Relaxed structures from a DFT study of these cases:
- an O vacancy with 2 N in place of 2 O beside it near the interface of amorphous SiO2 on β-Ga2O3(-201)
- an O vacancy near the interface of amorphous SiO2 on β-Ga2O3(-201)

They can include metastable forms and reference structures, such as a clean host or a free molecule. Learned potentials proposed many of the starting structures, and made any amorphous part.

A periodic cell (Ga60N2O153Si33, charge -2), relaxed in r2SCAN:
248
Lattice="10.5862 0 0 0.3246 10.5813 0 0 0 27.0751" pbc="T T T"
Ga 7.987 0.623 0.354
Ga 4.082 6.875 0.38
Ga 10.27 2.897 0.621
Ga 1.768 4.778 0.683
O 9.788 1.109 0.785
O 3.52 5.179 0.838
O 5.83 7.213 0.886
O 8.041 9.421 0.85
O 8.961 6.523 0.978
O 1.437 3.036 1.085
O 2.06 0.342 1.198
O 10.742 8.895 1.223
Ga 6.371 8.881 1.333
O 6.927 1.681 1.363
O 6.296 4.502 1.422
O 3.007 8.043 1.388
O 4.11 2.404 1.451
O 9.07 3.878 1.526
O 5.117 10.147 1.49
O 0.826 6.013 1.637
Ga 4.565 4.11 2.202
Ga 0.151 0.108 2.267
Ga 5.312 1.241 2.322
Ga 7.445 3.266 2.282
Ga 6.592 6.128 2.299
Ga 9.025 8.509 2.256
Ga 2.474 2.128 2.401
Ga 1.442 7.577 2.435
Ga 3.519 9.644 2.427
Ga 9.686 5.485 2.497
O 7.215 8.027 2.947
O 9.518 10.092 3.231
O 0.782 1.564 3.283
O 5.074 5.713 3.345
O 1.688 9.356 3.308
O 3.482 0.777 3.439
O 5.78 2.906 3.423
O 2.978 3.712 3.379
O 7.956 5.333 3.412
O 10.047 7.317 3.37
O 6.371 0.122 3.592
O 8.53 2.3 3.617
O 4.557 8.567 3.643
O 10.715 4.402 3.685
O 2.321 6.557 3.753
Ga 8.03 0.634 4.174
Ga 10.221 2.711 4.201
Ga 1.833 4.846 4.217
Ga 4.046 6.906 4.239
Ga 6.216 9.067 4.259
Ga 5.581 3.128 5.235
Ga 1.508 9.489 5.215
Ga 3.387 0.992 5.292
Ga 7.757 5.273 5.269
Ga 9.914 7.378 5.257
O 5.076 1.457 5.842
O 7.266 3.6 5.84
O 1.014 7.819 5.815
O 3.195 9.887 5.815
O 9.449 5.702 5.855
O 6.56 6.496 5.949
O 8.707 8.583 5.943
O 0.02 0.104 5.997
O 7.867 0.769 6.041
O 2.203 2.196 6.022
O 4.418 4.314 6.032
O 10.059 2.865 6.062
O 1.641 4.972 6.068
O 3.825 7.096 6.072
O 5.999 9.235 6.068
Ga 2.847 3.723 7.05
Ga 5.032 5.871 7.041
Ga 9.373 10.103 7.047
Ga 6.079 0.408 7.105
Ga 0.662 1.616 7.092
Ga 8.29 2.508 7.076
Ga 10.473 4.606 7.099
Ga 2.051 6.735 7.055
Ga 7.195 7.981 7.065
Ga 4.208 8.867 7.095
O 9.47 1.274 8.116
O 6.735 1.94 8.135
O 1.078 3.361 8.123
O 8.921 4.017 8.148
O 3.25 5.468 8.051
O 0.525 6.136 8.125
O 5.438 7.624 8.051
O 2.667 8.255 8.106
O 7.615 9.714 8.06
O 4.833 10.413 8.087
O 10.41 8.988 8.224
O 1.69 0.542 8.313
O 3.854 2.665 8.299
O 6.085 4.836 8.26
O 8.242 6.877 8.262
Ga 5.532 3.173 8.793
Ga 9.922 7.333 8.845
Ga 7.764 5.219 8.918
Ga 1.49 9.454 8.864
Ga 3.369 0.995 8.966
Ga 3.046 5.598 9.879
Ga 5.254 7.786 9.902
Ga 7.491 9.781 9.935
Ga 9.264 1.436 10.013
Ga 0.943 3.448 9.999
O 4.734 6.092 10.381
O 6.991 8.081 10.41
O 9.192 10.259 10.376
O 0.398 1.816 10.604
O 2.613 3.952 10.579
O 5.948 0.304 10.722
O 5.485 3.361 10.67
O 9.786 7.382 10.714
O 4.179 9.013 10.669
O 1.304 9.497 10.712
O 3.168 1.222 10.778
O 10.327 4.636 10.835
O 7.611 5.232 10.807
O 2.002 6.822 10.76
Ga 6.356 1.913 11.545
N 8.2 2.285 11.49
Ga 5.685 5.08 11.609
Ga 0.438 6.237 11.653
Ga 7.962 7.1 11.72
Ga 2.673 8.467 11.71
Ga 10.204 9.259 11.666
Ga 1.466 0.765 11.921
Ga 3.575 2.835 11.935
Ga 8.865 4.121 11.933
Ga 4.712 10.471 11.986
O 8.593 8.778 12.485
O 6.333 6.497 12.619
O 10.356 0.227 12.718
O 4.911 1.662 12.683
O 2.968 10.088 12.688
O 4.248 4.47 12.791
O 0.781 7.89 12.825
O 2.005 2.339 12.924
O 1.359 5.141 12.912
O 3.671 7.381 12.927
O 8.962 5.985 13.005
Ga 9.022 1.439 13.081
Ga 3.033 5.758 13.274
O 5.774 9.421 13.252
O 9.712 3.146 13.432
Ga 0.881 3.529 13.742
Ga 5.401 7.659 13.723
Ga 7.544 9.481 13.808
O 7.764 0.6 14.289
Si 0.756 7.834 14.463
Si 8.536 6.555 14.594
O 7.428 7.795 14.597
O 1.823 6.665 14.961
O 9.916 7.373 15.032
O 1.246 9.266 15
O 4.761 7.226 15.365
O 1.026 4.067 15.474
N 8.1 5.329 15.572
O 7.728 2.556 15.731
O 9.602 0.286 15.756
Si 1.673 5.41 16.028
Si 8.139 0.993 16.087
Si 0.787 10.311 16.14
Si 7.347 4.061 16.155
O 5.722 4.078 16.328
O 3.252 5.129 16.266
O 1.462 0.996 16.351
O 6.918 0.04 16.705
O 3.501 2.637 16.728
Si 4.848 7.916 16.77
Si 4.241 4.047 16.935
O 3.955 9.296 16.924
O 6.387 8.255 17.199
O 0.844 5.984 17.28
Si 2.288 1.853 17.441
O 0.785 9.402 17.472
O 8.731 1.441 17.658
Si 6.835 9.618 17.925
O 7.876 3.994 17.985
O 4.225 7.018 17.994
O 1.351 2.817 18.356
Si 3.902 9.955 18.414
O 3.035 0.882 18.485
O 4.359 4.439 18.525
Si 8.341 2.518 18.72
O 9.103 6.235 18.663
Si 10.735 6.195 18.705
O 5.495 10.01 18.837
O 6.426 6.063 18.892
O 8.105 9.391 18.931
Si 7.83 5.342 19.038
Si 4.808 5.926 19.004
Si 1.115 9.067 18.999
O 2.716 9.187 19.269
O 0.682 7.554 19.356
O 6.975 2.168 19.529
O 9.627 2.832 19.645
Si 0.575 3.363 19.666
O 0.572 4.973 19.656
O 10.652 10.023 19.828
Si 9.076 9.741 20.181
O 7.882 4.742 20.528
O 4.282 6.204 20.496
O 8.141 0.433 20.964
Si 6.922 1.48 21.006
O 1.246 2.993 21.075
O 5.495 0.776 21.291
O 9.107 8.536 21.269
O 3.301 10.222 21.71
O 3.5 2.25 22.028
Si 7.253 4.269 21.956
Si 4.353 5.597 21.997
Si 4.108 0.773 22.128
O 7.276 2.651 22.069
O 5.697 4.691 22.077
Si 2.292 3.281 22.274
O 2.996 4.739 22.265
O 0.862 8.758 22.545
Si 9.792 8.65 22.739
Si 2.149 9.738 22.813
O 8.205 4.93 23.068
O 4.467 6.801 23.051
O 1.187 0.559 23.266
O 9.236 10.013 23.439
O 9.261 7.34 23.533
O 4.48 0.533 23.683
O 1.494 3.056 23.688
O 3.056 9.155 24.01
Si 8.243 6.189 24.097
O 6.714 6.605 24.306
Si 0.922 1.693 24.368
Si 5.216 7.178 24.46
O 5.535 8.775 24.608
Si 4.384 9.883 24.633
O 9.922 1.592 24.675
Si 8.981 0.241 24.849
O 8.761 5.713 25.525
O 7.671 0.731 25.617
O 4.26 6.732 25.651
O 1.669 1.403 25.78
O 9.926 9.684 25.831
O 4.069 10.45 26.109
O 10.796 7.23 26.234
O 1.787 9.367 26.299
Si 2.246 0.152 26.66
O 0.158 4.631 26.662
Si 9.799 6.017 26.718
Si 0.352 8.771 26.659

A periodic cell (Ga60N2O153Si33, charge -1, net moment 1 μB), relaxed in r2SCAN:
248
Lattice="10.5862 0 0 0.3246 10.5813 0 0 0 27.0751" pbc="T T T"
Ga 7.995 0.617 0.366
Ga 4.087 6.868 0.391
Ga 10.278 2.895 0.642
Ga 1.769 4.775 0.704
O 9.792 1.11 0.814
O 3.519 5.179 0.873
O 5.832 7.206 0.915
O 8.048 9.418 0.881
O 8.962 6.516 1.002
O 1.441 3.035 1.118
O 2.063 0.338 1.221
O 10.747 8.893 1.25
Ga 6.377 8.873 1.345
O 6.938 1.67 1.387
O 6.301 4.496 1.447
O 3.015 8.036 1.41
O 4.116 2.399 1.474
O 5.126 10.14 1.514
O 9.076 3.869 1.553
O 0.832 6.005 1.67
Ga 4.569 4.105 2.222
Ga 0.159 0.104 2.281
Ga 5.32 1.235 2.337
Ga 7.45 3.257 2.298
Ga 6.597 6.122 2.321
Ga 9.031 8.507 2.281
Ga 2.48 2.121 2.421
Ga 1.448 7.575 2.449
Ga 3.522 9.64 2.438
Ga 9.691 5.479 2.513
O 7.219 8.025 2.974
O 0.787 1.554 3.311
O 1.693 9.351 3.33
O 9.528 10.088 3.26
O 5.789 2.899 3.443
O 2.986 3.702 3.407
O 7.962 5.333 3.434
O 5.083 5.705 3.374
O 10.048 7.314 3.393
O 3.488 0.77 3.46
O 6.377 0.121 3.618
O 8.535 2.299 3.645
O 10.716 4.398 3.71
O 4.557 8.565 3.664
O 2.322 6.556 3.776
Ga 8.037 0.631 4.19
Ga 10.227 2.707 4.216
Ga 1.837 4.843 4.226
Ga 4.048 6.902 4.249
Ga 6.214 9.067 4.268
Ga 1.517 9.483 5.231
Ga 3.399 0.985 5.308
Ga 5.593 3.12 5.251
Ga 7.768 5.264 5.286
Ga 9.923 7.369 5.274
O 1.021 7.816 5.834
O 3.202 9.883 5.833
O 5.087 1.451 5.862
O 7.276 3.594 5.862
O 9.457 5.695 5.876
O 0.031 0.096 6.022
O 2.216 2.187 6.043
O 6.574 6.487 5.97
O 8.721 8.573 5.966
O 7.88 0.762 6.061
O 10.07 2.855 6.08
O 4.433 4.304 6.054
O 1.652 4.964 6.081
O 3.836 7.089 6.085
O 6.013 9.226 6.079
Ga 6.091 0.402 7.121
Ga 0.674 1.609 7.11
Ga 8.301 2.502 7.093
Ga 2.859 3.717 7.063
Ga 10.485 4.598 7.111
Ga 5.043 5.866 7.054
Ga 2.063 6.727 7.064
Ga 7.206 7.973 7.08
Ga 4.22 8.86 7.104
Ga 9.383 10.095 7.066
O 9.477 1.273 8.14
O 1.09 3.356 8.136
O 3.26 5.462 8.061
O 0.536 6.129 8.133
O 5.45 7.621 8.061
O 2.678 8.248 8.114
O 7.625 9.708 8.075
O 4.844 10.407 8.097
O 6.744 1.938 8.154
O 8.932 4.011 8.165
O 10.42 8.983 8.242
O 1.701 0.536 8.329
O 3.867 2.658 8.314
O 6.099 4.832 8.274
O 8.254 6.87 8.278
Ga 5.54 3.173 8.805
Ga 7.776 5.214 8.93
Ga 9.937 7.325 8.855
Ga 1.504 9.446 8.876
Ga 3.381 0.987 8.979
Ga 3.054 5.599 9.888
Ga 5.264 7.789 9.911
Ga 7.504 9.769 9.95
Ga 9.282 1.425 10.035
Ga 0.967 3.442 10.01
O 4.745 6.093 10.375
O 7.002 8.071 10.42
O 9.202 10.255 10.389
O 0.411 1.816 10.611
O 2.634 3.948 10.581
O 5.961 0.302 10.72
O 5.505 3.366 10.683
O 2.008 6.828 10.748
O 9.8 7.37 10.719
O 4.187 9.017 10.67
O 1.318 9.495 10.721
O 3.181 1.221 10.788
O 10.35 4.634 10.831
O 7.626 5.216 10.814
Ga 6.372 1.905 11.545
N 8.215 2.285 11.495
Ga 5.678 5.086 11.61
Ga 0.46 6.233 11.66
Ga 7.979 7.089 11.727
Ga 2.688 8.461 11.72
Ga 10.222 9.251 11.677
Ga 1.482 0.761 11.931
Ga 8.896 4.12 11.933
Ga 3.587 2.835 11.95
Ga 4.728 10.466 11.999
O 8.613 8.763 12.488
O 6.352 6.477 12.621
O 10.371 0.227 12.716
O 4.929 1.662 12.683
O 2.985 10.083 12.696
O 4.253 4.474 12.797
O 0.803 7.884 12.826
O 2.017 2.337 12.928
O 1.386 5.131 12.906
O 3.7 7.37 12.916
O 8.982 5.958 12.995
Ga 9.038 1.434 13.095
O 5.798 9.408 13.242
Ga 3.045 5.766 13.323
O 9.731 3.144 13.423
Ga 5.428 7.649 13.731
Ga 0.897 3.528 13.751
Ga 7.566 9.472 13.814
O 7.778 0.596 14.271
Si 0.772 7.826 14.467
Si 8.552 6.532 14.595
O 7.446 7.777 14.584
O 1.846 6.651 14.951
O 9.933 7.349 15.022
O 1.252 9.258 15.005
O 4.77 7.217 15.362
O 1.032 4.069 15.475
N 8.112 5.304 15.559
O 9.615 0.286 15.746
O 7.744 2.542 15.732
Si 1.69 5.404 16.038
Si 8.158 0.988 16.108
Si 0.798 10.306 16.149
Si 7.361 4.045 16.171
O 3.271 5.118 16.249
O 5.736 4.065 16.331
O 1.474 0.99 16.353
O 6.942 0.019 16.699
O 3.508 2.632 16.724
Si 4.86 7.906 16.773
Si 4.254 4.037 16.938
O 3.967 9.284 16.924
O 6.402 8.243 17.191
O 0.863 5.99 17.28
Si 2.303 1.845 17.447
O 0.788 9.399 17.478
O 8.747 1.432 17.668
Si 6.852 9.602 17.927
O 7.888 3.983 17.986
O 4.237 7.006 17.992
O 1.363 2.806 18.361
Si 3.916 9.945 18.415
O 3.058 0.875 18.483
O 4.363 4.434 18.525
Si 8.355 2.509 18.732
O 9.117 6.22 18.661
Si 10.749 6.189 18.71
O 5.511 9.995 18.834
O 6.436 6.051 18.892
O 8.12 9.378 18.935
Si 7.842 5.334 19.047
Si 4.818 5.918 19.011
Si 1.124 9.063 19.007
O 2.726 9.183 19.269
O 0.691 7.55 19.361
O 6.987 2.159 19.535
O 9.642 2.827 19.651
Si 0.592 3.355 19.673
O 0.594 4.965 19.652
O 10.66 10.015 19.838
Si 9.084 9.731 20.192
O 7.893 4.734 20.535
O 4.293 6.197 20.503
O 8.143 0.421 20.973
Si 6.926 1.471 21.013
O 1.26 2.986 21.084
O 5.497 0.771 21.296
O 9.116 8.528 21.283
O 3.303 10.215 21.73
Si 7.261 4.261 21.964
Si 4.361 5.591 22.007
Si 4.116 0.763 22.145
O 3.507 2.24 22.059
O 7.282 2.643 22.075
O 5.707 4.688 22.085
Si 2.3 3.275 22.289
O 3.005 4.733 22.277
O 0.867 8.75 22.565
Si 9.798 8.642 22.754
Si 2.155 9.729 22.834
O 8.21 4.924 23.079
O 4.473 6.793 23.067
O 1.193 0.546 23.299
O 9.244 10.005 23.46
O 9.264 7.336 23.553
O 4.499 0.512 23.696
O 1.495 3.052 23.702
O 3.061 9.145 24.033
Si 8.246 6.181 24.108
O 6.717 6.593 24.331
Si 0.924 1.692 24.385
Si 5.218 7.164 24.478
O 9.924 1.589 24.701
O 5.535 8.759 24.654
Si 4.39 9.874 24.653
Si 8.985 0.236 24.864
O 8.766 5.705 25.54
O 7.675 0.727 25.638
O 4.262 6.707 25.67
O 1.661 1.409 25.81
O 9.922 9.684 25.864
O 4.068 10.454 26.127
O 10.8 7.224 26.267
O 1.789 9.365 26.326
Si 2.246 0.154 26.675
O 0.158 4.624 26.693
Si 9.795 6.012 26.733
Si 0.353 8.769 26.679

A periodic cell (Ga60N2O153Si33), relaxed in r2SCAN:
248
Lattice="10.5862 0 0 0.3246 10.5813 0 0 0 27.0751" pbc="T T T"
Ga 4.111 6.865 0.329
Ga 8.017 0.614 0.38
Ga 10.3 2.876 0.634
Ga 1.775 4.771 0.695
O 9.816 1.095 0.851
O 3.527 5.186 0.854
O 8.938 6.418 0.942
O 5.841 7.2 0.923
O 8.062 9.422 0.93
O 1.458 3.031 1.131
O 2.068 0.311 1.251
Ga 6.388 8.864 1.349
O 10.739 8.853 1.284
O 6.964 1.652 1.43
O 3.049 8.022 1.409
O 4.132 2.396 1.503
O 6.309 4.482 1.464
O 9.105 3.819 1.589
O 5.153 10.138 1.563
O 0.852 5.986 1.695
Ga 4.573 4.111 2.227
Ga 0.189 0.103 2.296
Ga 7.464 3.25 2.318
Ga 6.608 6.114 2.32
Ga 9.037 8.543 2.342
Ga 5.34 1.237 2.365
Ga 2.494 2.123 2.439
Ga 1.475 7.567 2.426
Ga 3.538 9.63 2.446
Ga 9.7 5.467 2.478
O 7.222 8.024 2.999
O 0.807 1.554 3.342
O 1.708 9.337 3.345
O 9.561 10.101 3.309
O 2.993 3.712 3.423
O 7.973 5.323 3.44
O 5.098 5.702 3.389
O 10.026 7.298 3.402
O 3.498 0.769 3.484
O 5.802 2.896 3.475
O 6.393 0.124 3.664
O 8.54 2.309 3.696
O 10.714 4.415 3.739
O 4.555 8.563 3.696
O 2.325 6.57 3.799
Ga 8.051 0.639 4.216
Ga 10.241 2.717 4.221
Ga 1.839 4.854 4.233
Ga 4.057 6.892 4.263
Ga 6.213 9.069 4.279
Ga 1.543 9.457 5.239
Ga 3.425 0.965 5.327
Ga 5.618 3.103 5.282
Ga 7.794 5.245 5.287
Ga 9.942 7.341 5.28
O 5.109 1.435 5.895
O 7.299 3.586 5.897
O 9.471 5.68 5.911
O 1.031 7.8 5.857
O 3.221 9.867 5.857
O 0.064 0.067 6.046
O 6.608 6.448 6.023
O 8.748 8.547 5.994
O 7.905 0.744 6.09
O 2.263 2.168 6.093
O 10.104 2.845 6.102
O 4.465 4.285 6.094
O 1.682 4.949 6.103
O 3.867 7.063 6.108
O 6.036 9.199 6.097
Ga 6.116 0.389 7.145
Ga 0.706 1.588 7.116
Ga 8.324 2.492 7.108
Ga 2.904 3.701 7.103
Ga 10.518 4.583 7.128
Ga 5.074 5.834 7.095
Ga 2.086 6.707 7.076
Ga 7.231 7.954 7.1
Ga 4.245 8.835 7.115
Ga 9.412 10.065 7.076
O 9.511 1.252 8.13
O 3.285 5.449 8.094
O 5.476 7.6 8.091
O 2.697 8.23 8.122
O 7.642 9.692 8.095
O 4.866 10.385 8.119
O 6.779 1.92 8.182
O 1.128 3.347 8.164
O 8.966 3.995 8.208
O 0.559 6.114 8.158
O 6.116 4.791 8.348
O 8.275 6.866 8.325
O 10.43 8.966 8.288
O 1.72 0.517 8.35
O 3.921 2.651 8.382
Ga 5.599 3.123 8.938
Ga 7.796 5.207 8.941
Ga 9.965 7.3 8.903
Ga 1.529 9.422 8.895
Ga 3.401 0.974 8.986
Ga 3.093 5.607 9.919
Ga 5.289 7.787 9.938
Ga 9.305 1.419 9.987
Ga 1.028 3.433 10.032
Ga 7.496 9.779 9.964
O 4.778 6.09 10.408
O 9.19 10.264 10.428
O 7.015 8.081 10.477
O 0.429 1.817 10.604
O 2.677 3.962 10.627
O 5.962 0.329 10.726
O 2.045 6.862 10.743
O 4.177 8.998 10.676
O 1.323 9.468 10.736
O 3.171 1.213 10.802
O 5.58 3.335 10.81
O 9.826 7.312 10.774
O 10.464 4.659 10.905
O 7.692 5.262 10.85
N 8.266 2.357 11.329
Ga 5.667 5.069 11.655
Ga 0.58 6.258 11.712
Ga 10.229 9.24 11.678
Ga 6.48 1.777 11.783
Ga 8.933 4.102 11.822
Ga 7.982 7.054 11.779
Ga 2.707 8.444 11.759
Ga 1.491 0.774 11.946
Ga 3.617 2.843 11.988
Ga 4.684 10.491 11.953
O 8.66 8.688 12.536
O 10.392 0.243 12.697
O 4.877 1.638 12.726
O 6.316 6.472 12.672
O 2.964 10.075 12.713
Ga 9.096 1.492 12.915
O 1.989 2.387 12.944
O 4.308 4.443 12.86
O 0.715 7.913 12.884
O 1.48 5.215 13.03
O 3.659 7.322 12.989
O 8.801 5.925 13.233
O 5.724 9.41 13.153
O 9.709 3.203 13.375
O 7.501 0.778 13.459
Ga 3.173 5.7 13.58
Ga 7.491 9.582 13.616
Ga 5.379 7.702 13.737
Ga 0.869 3.6 13.761
Si 0.59 7.979 14.522
O 7.336 7.929 14.593
Si 8.403 6.683 14.673
O 0.889 9.494 14.968
O 1.687 6.932 15.108
O 9.789 7.415 15.15
O 4.746 7.395 15.414
O 0.78 4.278 15.47
O 3.228 5.168 15.646
O 7.803 2.612 15.665
O 5.585 3.925 15.917
N 7.819 5.599 15.944
O 9.281 0.438 15.954
Si 1.601 5.55 15.967
Si 7.187 4.004 16.153
Si 0.535 10.466 16.207
O 1.18 1.174 16.412
Si 4.141 4.151 16.606
Si 8.154 1.355 16.686
O 3.186 2.871 16.655
Si 4.795 8.206 16.765
O 3.848 9.54 16.897
O 6.818 0.492 17.018
O 6.335 8.647 17.11
Si 2.057 2.046 17.478
O 1.223 5.93 17.465
O 0.629 9.477 17.464
Si 7.826 5.826 17.707
O 7.588 4.137 17.834
O 8.703 1.998 18.025
O 4.23 7.305 18.01
O 4.412 4.736 18.087
Si 6.711 9.896 18.069
O 9.24 6.345 18.218
O 2.926 1.097 18.436
O 1.149 2.977 18.427
Si 3.763 10.16 18.412
O 6.545 6.343 18.528
Si 0.22 6.256 18.694
Si 4.94 6.106 18.81
O 5.325 10.165 18.919
Si 0.999 9.181 19.003
O 7.978 9.53 19.026
Si 8.093 3.046 19.236
O 2.586 9.386 19.243
O 0.638 7.65 19.343
O 6.812 2.083 19.665
Si 0.456 3.48 19.82
O 0.396 5.1 19.77
O 10.546 10.118 19.831
O 9.56 2.93 19.998
O 7.628 4.358 20.273
Si 8.998 9.817 20.268
O 4.501 6.119 20.354
O 8.111 0.451 21.135
O 1.3 3.095 21.119
Si 6.849 1.442 21.16
O 9.091 8.565 21.294
O 5.487 0.635 21.466
Si 7.245 4.203 21.843
O 3.29 10.192 21.767
Si 4.439 5.607 21.911
O 3.53 2.245 22.026
O 5.729 4.686 22.126
Si 4.072 0.751 22.222
O 7.207 2.612 22.22
O 3.065 4.779 22.206
Si 2.364 3.32 22.299
O 0.86 8.751 22.54
O 8.253 5.016 22.827
Si 9.798 8.661 22.755
Si 2.139 9.713 22.859
O 4.514 6.84 22.953
O 1.189 0.54 23.32
O 9.297 10.024 23.502
O 9.281 7.357 23.553
O 1.594 3.051 23.734
O 4.338 0.568 23.81
Si 8.264 6.155 23.986
O 3.018 9.105 24.07
O 6.743 6.574 24.276
Si 0.995 1.694 24.409
Si 5.25 7.169 24.383
O 5.546 8.772 24.555
Si 4.354 9.832 24.679
O 9.999 1.6 24.784
Si 9.025 0.262 24.897
O 8.803 5.61 25.407
O 4.311 6.726 25.608
O 7.713 0.778 25.662
O 1.75 1.371 25.824
O 9.884 9.685 25.926
O 4.075 10.299 26.206
O 10.758 7.199 26.264
O 1.749 9.335 26.362
Si 2.255 0.095 26.701
O 0.158 4.591 26.693
Si 9.754 5.956 26.654
Si 0.313 8.737 26.7
